DFT results

According to r²SCAN, AsBaBiCaO6 [R3, #146] (at the lattice parameters of BaCaBiSbO6) has a calculated bandgap energy of 2.06 eV.
According to r²SCAN50, Al2As5BGa2 [R3m, #160] has a calculated bandgap energy of 3.08 eV.